crystal, system, method, remark, thermochemical threshold energy at 0 K [eV]
dissociative electron attachment to gas-phase WOF2 yielding O⁻ and WF2, -, ωB97M-V//ωB97X-D3(BJ), "not checked against measurements; unsure, as CCSD(T) disagrees; a ground state's spin is unsure", 5.75
dissociative attachment process e + PtO3 → O + PtO2⁻ in the gas phase, -, r²SCAN-D4//ωB97X-D3(BJ), not checked against measurements, 0.38
gas-phase ion-pair formation e⁻ + BMe(OH) → B(OH)⁺ + CH3⁻ + e⁻, -, B2GP-PLYP-D3(BJ)//ωB97X-D3(BJ), not checked against measurements, 11.97
the gas-phase ion-pair formation e⁻ + CH3CHF → CH3CH⁺ (rearranged) + F⁻ + e⁻, parent molecule: 1-fluoroethyl radical, PBE0-D3(BJ)//ωB97X-D3(BJ), not checked against measurements, 9.33
ion-pair production in the gas phase (e + ZrH2F → ZrH2⁺ + F⁻ + e), -, ωB97M-V//ωB97X-D3(BJ), not checked against measurements, 10.46
dissociative attachment process e + IF2 → F + IF⁻ in the gas phase, -, r²SCAN-D4//ωB97X-D3(BJ), not checked against measurements, 0.05
gas-phase dissociative electron attachment e⁻ + InMe3(NH3) → InMe2(NH3)⁻ (as loosely held pieces) + CH3, -, ωB97M-V//ωB97X-D3(BJ), not checked against measurements, 1.95
gas-phase dissociative electron attachment e⁻ + GeMe3(vinyl) → GeMe3⁻ + C2H3, -, CCSD(T)//ωB97X-D3(BJ), not checked against measurements, 2.58
gas-phase dissociative ionization e⁻ + HfMeF2 → HfMeF + F⁺ + 2 e⁻, -, PBE0-D3(BJ)//ωB97X-D3(BJ), not checked against measurements; the spin-orbit correction may lower a closed shell slightly too much, 24.29
gas-phase dissociative electron attachment e⁻ + Al(SiMe3)Cl → AlCl⁻ + SiMe3, -, r²SCAN-D4//ωB97X-D3(BJ), not checked against measurements, 0.91
the gas-phase dissociative electron attachment e⁻ + Ti(NEt2) → Ti + NEt2⁻, -, CCSD(T)//ωB97X-D3(BJ), not checked against measurements; a ground state's spin is unsure, 2.12
GeClI⁺ formation from gas-phase GeCl2I (e⁻ + GeCl2I → GeClI⁺ + Cl + 2e⁻), -, CCSD(T)//ωB97X-D3(BJ), not checked against measurements, 11.48
ion-pair production in the gas phase (e + ReCl5 → ReCl4⁺ + Cl⁻ + e), -, r²SCAN-D4//ωB97X-D3(BJ), not checked against measurements, 7.26
gas-phase dissociative electron attachment e⁻ + MeOCH2CH2OMe → CH3OCHCH2OCH3 + H⁻, "parent molecule: 1,2-dimethoxyethane", B2GP-PLYP-D3(BJ)//ωB97X-D3(BJ), not checked against measurements, 3.41
"ionizing electron–MoOCl(NH2) collision in the gas phase that yields the MoOCl cation, a neutral NH2 fragment and 2 free electrons", -, CCSD(T)//ωB97X-D3(BJ), not checked against measurements; some of this molecule's thresholds have a large triples correction; a ground state's spin is unsure, 12.03
gas-phase dissociative electron attachment e⁻ + AsH2(OiPr) → AsH2 + OiPr⁻, -, r²SCAN-D4//ωB97X-D3(BJ), not checked against measurements, 0.97
ion-pair production in the gas phase (e + SnO(OH) → Sn(OH)⁺ + O⁻ + e), -, ωB97M-V//ωB97X-D3(BJ), not checked against measurements, 8.75
gas-phase dissociative ionization e⁻ + ZnEtBr → ZnBr⁺ + C2H5 + 2 e⁻, -, r²SCAN-D4//ωB97X-D3(BJ), not checked against measurements, 11.56
gas-phase reaction e + PtOF → PtF + O⁺ + 2e, -, B2GP-PLYP-D3(BJ)//ωB97X-D3(BJ), not checked against measurements; a ground state's spin is unsure, 17.98
EI fragmentation of gaseous Re(OH) to Re⁺ (Re(OH) + e⁻ → Re⁺ + OH + 2e⁻), -, B2GP-PLYP-D3(BJ)//ωB97X-D3(BJ), "not checked against measurements; includes a large, rough spin-orbit shift", 11.39
gas-phase dissociative ionization e⁻ + ZnH(OiPr) → Zn(OiPr) + H⁺ + 2 e⁻, -, B2GP-PLYP-D3(BJ)//ωB97X-D3(BJ), not checked against measurements, 16.92
the gas-phase dissociative ionization e⁻ + CF3COOH → CF3⁺ + HOCO + 2 e⁻, parent molecule: trifluoroacetic acid, PBE0-D3(BJ)//ωB97X-D3(BJ), -, 12.79
dissociative attachment process e + ZrClBr2 → Br + ZrClBr⁻ in the gas phase, -, B2GP-PLYP-D3(BJ)//ωB97X-D3(BJ), not checked against measurements; a ground state's spin is unsure, 3.15
gas-phase dissociative electron attachment e⁻ + AsH2(OMe) → AsH(OMe)⁻ + H, -, B2GP-PLYP-D3(BJ)//ωB97X-D3(BJ), not checked against measurements, 1.93
GeFCl2⁺ formation from gas-phase GeFCl3 (e⁻ + GeFCl3 → GeFCl2⁺ + Cl + 2e⁻), -, CCSD(T)//ωB97X-D3(BJ), not checked against measurements, 12.75
the gas-phase dissociative ionization e⁻ + SiMe2(iPr) → SiMe2⁺ + iPr + 2 e⁻, -, CCSD(T)//ωB97X-D3(BJ), not checked against measurements, 10.21
gas-phase dissociative electron attachment e⁻ + SiF(NMe2) → Si(NMe2)⁻ + F, -, PBE0-D3(BJ)//ωB97X-D3(BJ), not checked against measurements; a ground state's spin is unsure, 5.88
electron-impact fragmentation of SnFI2 gas into a rearranged SnI2⁺ cation and the atomic anion F⁻, -, r²SCAN-D4//ωB97X-D3(BJ), not checked against measurements, 8.69
the gas-phase dissociative ionization e⁻ + InMe2(tBu) → InMe2⁺ + tBu + 2 e⁻, -, B2GP-PLYP-D3(BJ)//ωB97X-D3(BJ), not checked against measurements, 7.99
ion-pair production in the gas phase (e + CrF4 → CrF3⁺ + F⁻ + e), -, CCSD(T)//ωB97X-D3(BJ), not checked against measurements; some of this molecule's thresholds have a large triples correction, 11.93
gas-phase dissociative ionization e⁻ + Hhfac → CF3C(OH)CC(O)CF3⁺ (rearranged) + H + 2 e⁻, parent molecule: hexafluoroacetylacetone (enol), B2GP-PLYP-D3(BJ)//ωB97X-D3(BJ), this method's mean absolute error is over its lab check's limit, 14.53
gas-phase dissociative electron attachment e⁻ + iPrCpH → iPrCp + H⁻, parent molecule: 1-isopropylcyclopentadiene, r²SCAN-D4//ωB97X-D3(BJ), not checked against measurements, 2.53